Relaxed structures from a DFT study of Zr on Al's site next to Zr on Al's site in AlN (P63mc)

They can include metastable forms and reference structures, such as a clean host or a free molecule. Learned potentials proposed many of the starting structures, and made any amorphous part.

A periodic cell (Al148N150Zr2, charge +1, net moment 1 μB), relaxed in DD-r2SCAN (23.6% exact exchange):
300
Lattice="15.468 0 0 -7.734 13.3956 0 0 0 14.8518" pbc="T T T"
Al -0.03 1.795 0.002
Al 12.393 1.793 0.002
Al -1.556 4.47 -0.001
Al 1.524 4.485 0.002
Al 7.751 4.521 -0.001
Al 10.83 4.471 -0.001
Al -3.098 7.139 -0.001
Al 0.003 7.124 0.002
Al 9.279 7.145 0.003
Al 3.083 7.157 0
Al -4.681 9.78 -0.001
Al 1.562 9.805 0
Al 0.073 12.46 0.004
Al 3.117 12.497 0
Al 6.171 12.505 0
N -0.001 1.788 1.893
N 3.099 1.782 1.887
N 9.28 1.782 1.889
N 12.376 1.79 1.893
N -1.551 4.467 1.89
N 1.544 4.464 1.893
N 4.639 4.467 1.893
N 7.732 4.469 1.892
N 10.824 4.465 1.89
N -3.096 7.147 1.89
N -0.003 7.14 1.893
N 3.089 7.144 1.892
N 6.185 7.144 1.891
N 9.28 7.144 1.893
N -4.645 9.822 1.892
N -1.544 9.825 1.889
N 1.547 9.819 1.893
N 4.639 9.824 1.89
N 7.733 9.824 1.891
N -6.19 12.502 1.893
N 0.009 12.497 1.905
N 3.097 12.504 1.893
N 6.184 12.506 1.892
N 6.198 1.799 2.035
N -3.1 12.486 2.036
Al 1.539 0.893 2.485
Al 7.77 0.873 2.543
Al 10.838 0.892 2.482
Al 13.92 0.894 2.48
Al -0.006 3.575 2.478
Al 3.09 3.578 2.485
Al 6.188 3.619 2.531
Al 9.28 3.574 2.481
Al 12.373 3.575 2.477
Al -1.55 6.25 2.477
Al 1.545 6.251 2.48
Al 4.636 6.26 2.479
Al 7.733 6.26 2.481
Al 10.826 6.252 2.477
Al -3.096 8.929 2.481
Al 0.006 8.921 2.482
Al 3.096 8.929 2.478
Al 6.185 8.931 2.475
Al 9.272 8.926 2.481
Al -4.681 11.584 2.531
Al -1.511 11.587 2.543
Al 1.564 11.599 2.487
Al 4.643 11.608 2.478
Al 7.723 11.608 2.479
Al 4.623 0.903 2.566
N 1.548 0.893 4.374
N 4.631 0.898 4.426
N 7.744 0.885 4.411
N 10.828 0.894 4.37
N 13.92 0.893 4.367
N -0.003 3.573 4.365
N 3.094 3.57 4.374
N 6.187 3.586 4.403
N 9.277 3.571 4.371
N 12.372 3.573 4.365
N -1.549 6.252 4.365
N 1.546 6.251 4.367
N 4.638 6.252 4.368
N 7.733 6.252 4.369
N 10.826 6.252 4.365
N -3.095 8.933 4.371
N -0.001 8.929 4.369
N 3.094 8.93 4.366
N 6.187 8.93 4.365
N 9.279 8.93 4.369
N -4.653 11.602 4.403
N -1.535 11.604 4.412
N 1.55 11.607 4.375
N 4.641 11.609 4.366
N 7.732 11.61 4.368
Al -0.005 1.789 4.951
Al 3.082 1.792 4.984
Al 6.191 1.793 4.977
Al 9.292 1.79 4.973
Al 12.376 1.789 4.951
Al -1.55 4.466 4.951
Al 1.541 4.467 4.951
Al 4.634 4.474 4.97
Al 7.739 4.474 4.97
Al 10.828 4.467 4.951
Al -3.095 7.142 4.951
Al -0.002 7.14 4.951
Al 3.091 7.146 4.952
Al 6.185 7.147 4.953
Al 9.28 7.144 4.953
Al -4.645 9.814 4.97
Al -1.545 9.811 4.973
Al 1.55 9.818 4.954
Al 4.641 9.823 4.951
Al 7.731 9.823 4.953
Al -6.198 12.503 4.97
Al -3.098 12.495 4.977
Al 0.013 12.495 4.99
Al 3.099 12.502 4.954
Al 6.185 12.503 4.952
N -0.004 1.789 6.837
N 12.375 1.788 6.839
N -1.549 4.466 6.839
N 1.542 4.467 6.837
N 10.828 4.467 6.839
N -3.095 7.142 6.839
N -0.002 7.142 6.839
N 3.092 7.144 6.84
N 6.186 7.146 6.841
N 9.28 7.144 6.841
N 1.548 9.82 6.84
N 4.64 9.823 6.84
N 7.732 9.823 6.841
N 3.097 12.503 6.84
N 6.186 12.503 6.84
N 3.091 1.787 6.868
N 6.188 1.787 6.867
N 9.285 1.789 6.856
N 4.638 4.468 6.854
N 7.735 4.467 6.855
N -4.642 9.821 6.855
N -1.547 9.818 6.856
N -6.191 12.502 6.854
N -3.095 12.501 6.867
N 0.003 12.5 6.872
Al 1.534 0.893 7.426
Al 4.641 0.892 7.446
Al 7.739 0.897 7.438
Al 10.835 0.891 7.425
Al 13.919 0.893 7.422
Al -0.004 3.574 7.423
Al 3.086 3.582 7.426
Al 6.186 3.577 7.437
Al 9.286 3.578 7.429
Al 12.374 3.574 7.424
Al -1.549 6.25 7.424
Al 1.545 6.252 7.422
Al 4.639 6.258 7.427
Al 7.733 6.257 7.428
Al 10.827 6.251 7.425
Al -3.097 8.922 7.429
Al 0.005 8.924 7.425
Al 3.096 8.929 7.425
Al 6.185 8.931 7.426
Al 9.275 8.928 7.428
Al -4.646 11.607 7.437
Al -1.548 11.603 7.438
Al 1.559 11.602 7.427
Al 4.642 11.608 7.425
Al 7.727 11.607 7.427
N 1.531 0.893 9.306
N 7.739 0.897 9.332
N 10.836 0.889 9.311
N 13.919 0.892 9.311
N -0.005 3.574 9.312
N 3.086 3.585 9.306
N 6.186 3.575 9.332
N 9.285 3.579 9.314
N 12.373 3.574 9.314
N -1.549 6.251 9.314
N 1.546 6.253 9.311
N 4.639 6.257 9.314
N 7.732 6.257 9.315
N 10.826 6.252 9.315
N -3.098 8.923 9.314
N 0.007 8.924 9.311
N 3.096 8.929 9.313
N 6.186 8.931 9.315
N 9.274 8.929 9.315
N -4.644 11.609 9.332
N -1.548 11.602 9.332
N 1.56 11.601 9.309
N 4.642 11.607 9.313
N 7.728 11.607 9.314
N 4.641 0.892 9.357
Al -0.01 1.791 9.896
Al 3.065 1.802 9.867
Al 6.199 1.794 9.909
Al 9.301 1.795 9.883
Al 12.378 1.788 9.896
Al -1.55 4.466 9.898
Al 1.537 4.471 9.896
Al 4.629 4.475 9.889
Al 7.742 4.475 9.891
Al 10.831 4.469 9.9
Al -3.096 7.139 9.9
Al -0.001 7.139 9.896
Al 3.09 7.146 9.897
Al 6.185 7.148 9.899
Al 9.28 7.144 9.897
Al -4.645 9.811 9.891
Al -1.544 9.801 9.883
Al 1.552 9.817 9.897
Al 4.64 9.823 9.898
Al 7.73 9.823 9.899
Al -6.202 12.507 9.889
Al -3.095 12.488 9.909
Al 0.017 12.492 9.87
Al 3.101 12.5 9.897
Al 6.184 12.504 9.897
N 3.045 1.814 11.74
N 0.029 12.485 11.749
N -0.014 1.794 11.785
N 6.206 1.791 11.839
N 9.313 1.798 11.767
N 12.38 1.792 11.784
N -1.553 4.468 11.789
N 1.532 4.473 11.785
N 4.622 4.476 11.776
N 7.746 4.477 11.779
N 10.829 4.469 11.792
N -3.097 7.14 11.792
N -0.002 7.135 11.784
N 3.087 7.146 11.786
N 6.185 7.145 11.791
N 9.281 7.144 11.786
N -4.645 9.806 11.779
N -1.542 9.789 11.767
N 1.549 9.816 11.788
N 4.64 9.823 11.789
N 7.731 9.824 11.791
N -6.207 12.513 11.776
N -3.089 12.483 11.839
N 3.1 12.503 11.788
N 6.182 12.506 11.786
Al 4.583 0.925 12.253
Al 7.799 0.866 12.298
Al 6.184 3.628 12.336
Al -4.691 11.584 12.336
Al -1.491 11.566 12.298
Al 1.523 0.901 12.362
Al 10.848 0.892 12.367
Al 13.917 0.894 12.372
Al -0.009 3.577 12.371
Al 3.075 3.588 12.362
Al 9.285 3.577 12.366
Al 12.374 3.574 12.372
Al -1.549 6.25 12.372
Al 1.543 6.253 12.372
Al 4.632 6.263 12.372
Al 7.735 6.262 12.371
Al 10.825 6.252 12.373
Al -3.096 8.923 12.366
Al 0.011 8.912 12.367
Al 3.097 8.928 12.374
Al 6.184 8.932 12.375
Al 9.271 8.923 12.371
Al 1.568 11.596 12.373
Al 4.643 11.607 12.374
Al 7.719 11.61 12.372
N 4.44 1.008 14.105
N 7.928 0.811 14.179
N 6.175 3.737 14.217
N -4.79 11.537 14.217
N -1.379 11.482 14.179
N 1.497 0.895 14.261
N 10.877 0.888 14.261
N 13.917 0.893 14.264
N -0.011 3.578 14.267
N 3.066 3.614 14.261
N 9.274 3.573 14.268
N 12.37 3.575 14.266
N -1.552 6.253 14.266
N 1.545 6.254 14.264
N 4.624 6.287 14.264
N 7.739 6.279 14.262
N 10.824 6.253 14.267
N -3.098 8.934 14.268
N 0.029 8.89 14.261
N 3.1 8.929 14.264
N 6.182 8.933 14.265
N 9.258 8.911 14.262
N 1.597 11.58 14.266
N 4.645 11.604 14.264
N 7.695 11.605 14.264
Zr 6.23 1.735 14.819
Al 2.982 1.85 14.845
Al 9.372 1.79 14.848
Al 4.606 4.523 14.849
Al 6.182 7.155 14.849
Al -1.505 9.742 14.848
Al 4.641 9.823 14.85
Al 7.722 9.822 14.849
Al -6.255 12.502 14.849
Zr -3.028 12.49 14.82

A periodic cell (Al148N150Zr2, net moment 2 μB), relaxed in DD-r2SCAN (23.6% exact exchange):
300
Lattice="15.468 0 0 -7.734 13.3956 0 0 0 14.8518" pbc="T T T"
Al -0.001 1.784 -0.001
Al 9.278 1.789 0.002
Al 7.733 4.465 0.001
Al 6.188 7.141 0.002
Al 1.54 9.82 0.043
Al -6.19 12.503 -0.001
Al 6.189 12.504 0.005
N -0.003 1.781 1.889
N 3.088 1.783 1.885
N 6.179 1.789 1.886
N 9.276 1.786 1.892
N 12.376 1.786 1.883
N -1.552 4.448 1.873
N 1.544 4.45 1.88
N 4.639 4.458 1.886
N 7.731 4.464 1.891
N 10.824 4.463 1.887
N -3.103 7.139 1.875
N -0.01 7.113 1.87
N 3.099 7.119 1.867
N 6.185 7.141 1.892
N 9.276 7.143 1.887
N -4.659 9.829 1.873
N -1.58 9.832 1.87
N 4.656 9.829 1.877
N 7.734 9.826 1.883
N -6.193 12.503 1.889
N -3.108 12.509 1.88
N -0.02 12.52 1.867
N 3.106 12.514 1.877
N 6.186 12.502 1.895
N 1.529 9.814 2.017
Al 3.151 8.889 2.442
Al 1.539 11.681 2.442
Al 1.543 0.892 2.473
Al 4.634 0.896 2.47
Al 7.723 0.905 2.479
Al 10.83 0.906 2.473
Al 13.919 0.893 2.475
Al -0.005 3.566 2.469
Al 3.093 3.566 2.47
Al 6.185 3.571 2.475
Al 9.277 3.573 2.477
Al 12.369 3.567 2.469
Al -1.569 6.225 2.454
Al 1.552 6.234 2.451
Al 4.645 6.236 2.479
Al 7.733 6.249 2.477
Al 10.82 6.248 2.472
Al -3.127 8.925 2.454
Al -0.087 8.881 2.451
Al 6.199 8.927 2.473
Al 9.274 8.929 2.469
Al -4.649 11.609 2.469
Al -1.56 11.623 2.451
Al 4.64 11.61 2.476
Al 7.732 11.608 2.475
N -1.596 6.188 4.333
N 1.565 6.226 4.337
N -0.247 8.788 4.333
N 3.277 8.814 4.317
N -3.173 8.92 4.333
N -1.56 11.639 4.337
N 1.537 11.827 4.317
N 1.543 0.892 4.364
N 4.633 0.902 4.36
N 7.712 0.93 4.37
N 10.84 0.935 4.359
N 13.918 0.891 4.367
N -0.004 3.564 4.363
N 3.097 3.562 4.36
N 6.187 3.573 4.365
N 9.276 3.577 4.366
N 12.363 3.565 4.356
N 4.661 6.214 4.37
N 7.736 6.246 4.366
N 10.816 6.245 4.362
N 6.23 8.921 4.359
N 9.268 8.925 4.356
N -4.65 11.611 4.363
N 4.629 11.604 4.374
N 7.73 11.609 4.367
Zr 1.538 9.819 4.833
Al 1.551 4.442 4.947
Al 10.824 4.463 4.947
Al -0.034 7.017 4.906
Al -3.104 7.139 4.934
Al 9.277 7.143 4.947
Al -1.674 9.858 4.906
Al -3.112 12.518 4.947
Al -0.001 1.78 4.951
Al 3.088 1.783 4.95
Al 6.173 1.8 4.955
Al 9.277 1.796 4.951
Al 12.38 1.798 4.954
Al -1.565 4.433 4.951
Al 4.645 4.446 4.955
Al 7.732 4.464 4.95
Al 3.12 7.088 4.97
Al 6.193 7.137 4.951
Al -4.677 9.824 4.951
Al 4.713 9.811 4.966
Al 7.747 9.823 4.954
Al -6.194 12.505 4.951
Al 6.187 12.503 4.955
Al -0.036 12.554 4.97
Al 3.119 12.573 4.966
N 0.001 1.779 6.841
N 3.09 1.785 6.84
N 6.182 1.793 6.848
N 9.28 1.794 6.847
N 12.384 1.796 6.844
N -1.568 4.419 6.841
N 1.567 4.421 6.837
N 4.643 4.459 6.848
N 7.732 4.465 6.843
N 10.825 4.464 6.842
N -0.015 6.897 6.778
N -3.094 7.144 6.835
N 6.193 7.141 6.847
N 9.278 7.143 6.842
N -4.691 9.829 6.841
N 4.729 9.828 6.849
N 7.747 9.827 6.844
N -1.769 9.935 6.778
N -6.193 12.508 6.841
N -3.122 12.543 6.837
N 6.195 12.508 6.845
N 3.141 12.578 6.849
N 3.101 7.14 6.864
N 0 12.512 6.864
N 1.86 10.005 6.952
Zr 0.059 8.965 7.084
Al 1.546 0.893 7.426
Al 4.631 0.91 7.433
Al 7.731 0.911 7.439
Al 10.843 0.934 7.443
Al 13.923 0.895 7.428
Al -0.001 3.562 7.422
Al 3.104 3.556 7.433
Al 6.19 3.574 7.433
Al 9.278 3.578 7.428
Al 12.364 3.563 7.435
Al -1.581 6.188 7.434
Al 1.569 6.189 7.433
Al 4.653 6.24 7.439
Al 7.737 6.246 7.428
Al 10.823 6.249 7.422
Al -3.166 8.934 7.434
Al 6.23 8.924 7.443
Al 9.267 8.927 7.435
Al -4.65 11.615 7.422
Al 4.651 11.616 7.433
Al 7.736 11.611 7.428
Al -1.59 11.66 7.433
Al 3.221 8.933 7.483
Al 1.612 11.72 7.483
N 1.548 0.894 9.317
N 4.64 0.898 9.323
N 7.734 0.904 9.328
N 10.833 0.909 9.333
N 13.922 0.896 9.32
N 0.001 3.572 9.316
N 3.097 3.57 9.323
N 6.19 3.574 9.322
N 9.281 3.577 9.319
N 12.373 3.575 9.325
N -1.548 6.248 9.321
N 1.556 6.246 9.322
N 4.649 6.246 9.328
N 7.738 6.25 9.319
N 10.828 6.252 9.314
N -3.097 8.931 9.321
N 0.023 8.944 9.334
N 6.204 8.928 9.333
N 9.283 8.929 9.325
N -4.64 11.612 9.316
N -1.548 11.621 9.322
N 4.644 11.612 9.33
N 7.737 11.61 9.32
N 3.137 8.921 9.362
N 1.559 11.652 9.362
Al 0.002 1.787 9.901
Al 3.092 1.786 9.906
Al 6.185 1.791 9.907
Al 9.282 1.794 9.91
Al 12.381 1.793 9.911
Al -1.544 4.464 9.905
Al 1.548 4.461 9.905
Al 4.643 4.462 9.907
Al 7.736 4.467 9.905
Al 10.827 4.468 9.903
Al -3.093 7.145 9.9
Al 3.102 7.139 9.919
Al 6.194 7.142 9.91
Al 9.283 7.143 9.903
Al 0.007 7.158 9.89
Al -4.64 9.827 9.905
Al -1.532 9.823 9.89
Al 1.567 9.836 9.886
Al 4.663 9.828 9.931
Al 7.743 9.826 9.911
Al -6.186 12.505 9.901
Al -3.097 12.507 9.905
Al -0.001 12.514 9.919
Al 3.109 12.521 9.931
Al 6.193 12.506 9.904
N 0.001 1.786 11.791
N 3.092 1.786 11.794
N 6.186 1.788 11.795
N 9.281 1.79 11.798
N 12.378 1.789 11.799
N -1.545 4.464 11.792
N 1.547 4.462 11.793
N 4.641 4.463 11.795
N 7.734 4.466 11.795
N 10.826 4.466 11.792
N -3.095 7.144 11.789
N 0.002 7.146 11.792
N 3.096 7.143 11.81
N 6.191 7.143 11.798
N 9.281 7.143 11.792
N -4.641 9.826 11.792
N -1.545 9.825 11.792
N 1.558 9.83 11.797
N 4.649 9.827 11.818
N 7.738 9.826 11.799
N -6.188 12.504 11.791
N -3.097 12.505 11.793
N 0 12.506 11.81
N 3.1 12.509 11.818
N 6.191 12.505 11.794
Al 1.546 0.893 12.376
Al 4.639 0.895 12.376
Al 7.733 0.899 12.378
Al 10.829 0.902 12.383
Al 13.924 0.894 12.378
Al 0 3.57 12.374
Al 3.094 3.571 12.376
Al 6.188 3.573 12.379
Al 9.281 3.575 12.38
Al 12.374 3.575 12.375
Al 1.545 6.248 12.373
Al 4.645 6.248 12.378
Al -1.546 6.252 12.367
Al 7.736 6.25 12.38
Al 10.827 6.251 12.375
Al -3.093 8.931 12.367
Al 0.009 8.936 12.369
Al 3.093 8.935 12.387
Al 6.195 8.928 12.383
Al 9.282 8.929 12.375
Al -4.643 11.612 12.374
Al -1.551 11.61 12.373
Al 1.55 11.607 12.387
Al 4.649 11.615 12.386
Al 7.736 11.612 12.378
N 1.545 0.892 14.266
N 4.638 0.895 14.264
N 7.732 0.9 14.264
N 10.825 0.899 14.27
N 13.921 0.892 14.268
N -0.002 3.567 14.261
N 3.094 3.57 14.264
N 6.187 3.573 14.267
N 9.279 3.573 14.269
N 12.37 3.572 14.262
N -1.552 6.247 14.257
N 1.545 6.244 14.261
N 4.645 6.247 14.264
N 7.733 6.25 14.269
N 10.823 6.249 14.263
N -3.1 8.928 14.257
N 0.003 8.933 14.283
N 3.085 8.934 14.295
N 6.19 8.926 14.27
N 9.278 8.927 14.262
N -4.646 11.611 14.261
N -1.555 11.612 14.261
N 1.545 11.601 14.295
N 4.645 11.613 14.271
N 7.733 11.61 14.268
Al 3.091 1.785 14.849
Al 6.184 1.788 14.85
Al 12.375 1.788 14.849
Al -1.549 4.459 14.84
Al 1.545 4.457 14.844
Al 4.64 4.462 14.85
Al 10.825 4.465 14.849
Al -3.099 7.142 14.838
Al -0.004 7.132 14.835
Al 3.095 7.131 14.836
Al 9.279 7.143 14.849
Al -4.647 9.825 14.84
Al -1.56 9.827 14.835
Al 4.649 9.827 14.844
Al 7.735 9.824 14.849
Al -3.102 12.506 14.844
Al -0.011 12.511 14.836
Al 3.101 12.509 14.844

A periodic cell (Al148N150Zr2, charge -1, net moment 1 μB), relaxed in DD-r2SCAN (23.6% exact exchange):
300
Lattice="15.468 0 0 -7.734 13.3956 0 0 0 14.8518" pbc="T T T"
Al -0.009 1.781 0.007
Al 3.084 1.788 0.002
Al 9.237 1.831 0.026
Al 12.385 1.852 0.02
Al -1.543 4.476 0.006
Al 1.543 4.456 0.002
Al 4.633 4.461 0.001
Al 7.717 4.479 0.006
Al 10.821 4.472 0
Al -0.017 7.113 0.003
Al 6.191 7.123 0.006
Al 9.279 7.144 0
Al 4.658 9.764 0.026
Al 7.736 9.815 0
Al -6.176 12.501 0.006
Al -3.129 12.504 0.003
Al 6.249 12.48 0.02
N 1.549 9.534 1.82
N -0.25 12.65 1.82
N 0.004 1.789 1.896
N 3.085 1.79 1.892
N 6.153 1.837 1.887
N 9.275 1.808 1.919
N 12.42 1.869 1.901
N -1.539 4.476 1.896
N 1.546 4.456 1.892
N 4.635 4.463 1.891
N 7.728 4.476 1.9
N 10.827 4.478 1.898
N -3.095 7.146 1.892
N -0.023 7.094 1.892
N 3.12 7.09 1.887
N 6.193 7.134 1.9
N 9.281 7.145 1.893
N -4.64 9.822 1.892
N -1.541 9.827 1.884
N 4.656 9.808 1.919
N 7.744 9.817 1.898
N -6.174 12.505 1.896
N -3.15 12.508 1.892
N 6.282 12.501 1.901
Zr 1.593 11.636 2
N 3.421 12.692 2.003
Al 1.545 0.893 2.477
Al 4.633 0.898 2.47
Al 7.691 0.949 2.485
Al 13.919 0.892 2.478
Al 10.888 0.987 2.523
Al -0.002 3.572 2.477
Al 3.091 3.571 2.475
Al 6.177 3.592 2.483
Al 9.278 3.591 2.489
Al 12.387 3.613 2.493
Al -1.556 6.243 2.486
Al 1.547 6.243 2.47
Al 4.652 6.233 2.483
Al 7.739 6.254 2.483
Al 10.827 6.26 2.477
Al -3.09 8.933 2.469
Al -0.02 8.873 2.481
Al 3.12 8.866 2.485
Al 6.202 8.919 2.489
Al 9.287 8.926 2.477
Al -4.653 11.606 2.486
Al -1.607 11.622 2.481
Al 4.751 11.616 2.523
Al 7.775 11.601 2.493
N 1.548 0.893 4.37
N 4.639 0.897 4.365
N 7.73 0.911 4.375
N 10.838 0.942 4.409
N 13.923 0.895 4.378
N 0 3.574 4.37
N 3.094 3.573 4.368
N 6.186 3.58 4.375
N 9.28 3.589 4.38
N 12.38 3.591 4.384
N 1.549 6.249 4.365
N 4.646 6.247 4.375
N -1.548 6.254 4.376
N 7.739 6.254 4.373
N 10.829 6.258 4.369
N -3.091 8.932 4.363
N -0.002 8.924 4.369
N 3.107 8.919 4.375
N 6.201 8.922 4.38
N 9.287 8.929 4.369
N -4.639 11.608 4.376
N -1.554 11.611 4.369
N 1.566 11.621 4.381
N 4.688 11.594 4.409
N 7.753 11.606 4.384
Al 3.093 1.787 4.949
Al 1.547 4.465 4.949
Al -1.541 9.827 4.945
Al 1.554 9.851 4.92
Al 0.027 12.496 4.92
Al 3.102 12.508 4.898
Al 0.002 1.788 4.951
Al 6.184 1.79 4.953
Al 9.28 1.797 4.963
Al 12.385 1.802 4.974
Al -1.541 4.472 4.96
Al 4.638 4.465 4.956
Al 7.732 4.471 4.957
Al 10.829 4.474 4.959
Al -3.092 7.15 4.952
Al 0.004 7.146 4.952
Al 3.095 7.14 4.953
Al 6.191 7.141 4.957
Al 9.284 7.147 4.955
Al -4.635 9.823 4.952
Al 4.649 9.818 4.963
Al 7.742 9.821 4.959
Al -6.179 12.505 4.96
Al -3.091 12.506 4.952
Al 6.206 12.505 4.974
N 0.004 1.789 6.842
N 3.092 1.788 6.84
N 6.181 1.791 6.842
N -1.543 4.468 6.848
N 1.547 4.463 6.84
N 4.638 4.464 6.845
N 7.732 4.469 6.845
N 10.828 4.472 6.847
N -3.094 7.146 6.842
N 0.001 7.142 6.841
N 3.094 7.138 6.842
N 6.189 7.141 6.845
N 9.282 7.145 6.845
N -4.639 9.822 6.842
N -1.548 9.823 6.836
N 1.549 9.822 6.834
N 7.74 9.822 6.847
N -6.183 12.505 6.848
N -3.096 12.506 6.841
N -0.001 12.506 6.834
N 3.108 12.511 6.832
N 9.28 1.792 6.857
N 12.382 1.795 6.864
N 4.645 9.821 6.857
N 6.198 12.506 6.864
Al 1.547 0.895 7.427
Al 4.638 0.895 7.421
Al 7.73 0.892 7.414
Al 10.83 0.886 7.426
Al 13.927 0.897 7.431
Al 0.002 3.572 7.427
Al 3.092 3.572 7.425
Al 6.186 3.574 7.425
Al 9.28 3.578 7.425
Al 12.375 3.58 7.431
Al 1.547 6.249 7.421
Al -1.546 6.255 7.424
Al 4.641 6.25 7.425
Al 7.735 6.252 7.429
Al 10.828 6.255 7.43
Al -3.091 8.932 7.423
Al 0.004 8.934 7.411
Al 3.09 8.929 7.414
Al 6.191 8.928 7.425
Al 9.284 8.93 7.43
Al -4.638 11.609 7.424
Al -1.542 11.613 7.411
Al 1.559 11.617 7.398
Al 4.635 11.616 7.426
Al 7.74 11.607 7.431
N 1.544 0.894 9.317
N 4.633 0.895 9.308
N 7.725 0.897 9.304
N 10.826 0.884 9.336
N 13.925 0.896 9.316
N -0.001 3.57 9.317
N 3.09 3.571 9.315
N 6.185 3.575 9.312
N 9.279 3.581 9.311
N 12.371 3.578 9.317
N 1.545 6.245 9.308
N 4.641 6.248 9.312
N -1.551 6.251 9.311
N 7.735 6.252 9.317
N 10.826 6.253 9.319
N -3.097 8.929 9.311
N -0.005 8.926 9.302
N 3.092 8.921 9.304
N 6.194 8.925 9.311
N 9.281 8.929 9.319
N -4.644 11.607 9.311
N -1.553 11.608 9.302
N 1.551 11.612 9.317
N 4.631 11.613 9.336
N 7.737 11.604 9.317
Al -0.001 1.786 9.907
Al 3.09 1.785 9.901
Al 6.179 1.788 9.89
Al 9.27 1.793 9.88
Al 12.379 1.79 9.891
Al -1.548 4.466 9.898
Al 1.544 4.463 9.901
Al 4.637 4.464 9.898
Al 7.731 4.467 9.899
Al 10.824 4.467 9.904
Al -3.095 7.145 9.9
Al -0.002 7.14 9.888
Al 3.091 7.137 9.89
Al 6.187 7.142 9.899
Al 9.28 7.144 9.904
Al -4.641 9.823 9.9
Al -1.549 9.823 9.886
Al 1.544 9.817 9.88
Al 4.641 9.811 9.88
Al 7.733 9.82 9.904
Al -6.187 12.502 9.898
Al -3.098 12.504 9.888
Al -0.008 12.505 9.88
Al 3.084 12.497 9.945
Al 6.192 12.505 9.891
N -0.005 1.784 11.797
N 3.085 1.786 11.79
N 6.169 1.793 11.776
N 9.259 1.807 11.757
N 12.386 1.799 11.772
N -1.546 4.465 11.784
N 1.542 4.459 11.79
N 4.633 4.461 11.786
N 7.725 4.469 11.786
N 10.822 4.466 11.794
N -3.097 7.143 11.789
N -0.004 7.126 11.771
N 3.091 7.126 11.776
N 6.186 7.136 11.786
N 9.278 7.143 11.793
N -4.643 9.822 11.789
N -1.554 9.82 11.773
N 1.54 9.794 11.765
N 4.647 9.795 11.757
N 7.731 9.819 11.794
N -6.188 12.504 11.784
N -3.112 12.509 11.771
N -0.03 12.512 11.765
N 6.203 12.507 11.772
N 3.075 12.492 11.909
Al 7.722 0.907 12.348
Al 3.1 8.914 12.348
Al 1.541 0.89 12.378
Al 4.632 0.893 12.371
Al 13.913 0.889 12.38
Al 10.818 0.964 12.351
Al -0.005 3.57 12.378
Al 3.089 3.57 12.375
Al 6.18 3.574 12.372
Al 9.269 3.58 12.384
Al 12.376 3.581 12.377
Al -1.55 6.247 12.372
Al 1.542 6.245 12.371
Al 4.638 6.245 12.372
Al 7.731 6.25 12.378
Al 10.825 6.252 12.38
Al -3.096 8.93 12.377
Al -0.016 8.908 12.357
Al 6.187 8.917 12.384
Al 9.28 8.929 12.38
Al -4.646 11.61 12.372
Al -1.574 11.608 12.357
Al 1.459 11.56 12.384
Al 4.697 11.566 12.351
Al 7.742 11.607 12.377
N 7.709 0.933 14.225
N 10.804 1.152 14.207
N -0.049 8.858 14.229
N 3.115 8.89 14.225
N 1.263 11.446 14.243
N 4.852 11.461 14.207
N -1.635 11.605 14.229
N 1.539 0.892 14.27
N 4.626 0.897 14.265
N 13.903 0.883 14.276
N -0.005 3.567 14.27
N 3.088 3.569 14.265
N 6.176 3.583 14.261
N 9.252 3.615 14.273
N 12.388 3.618 14.261
N -1.558 6.242 14.258
N 1.542 6.238 14.265
N 4.644 6.237 14.261
N 7.734 6.252 14.267
N 10.825 6.258 14.268
N -3.1 8.927 14.265
N 6.209 8.885 14.273
N 9.284 8.925 14.268
N -4.654 11.605 14.258
N 7.78 11.6 14.261
Zr 3.104 12.509 14.702
Al 6.168 1.801 14.849
Al -3.094 7.145 14.849
Al 3.097 7.121 14.849
Al 1.52 9.696 14.811
Al -4.641 9.824 14.849
Al -1.541 9.827 14.835
Al -0.124 12.544 14.811
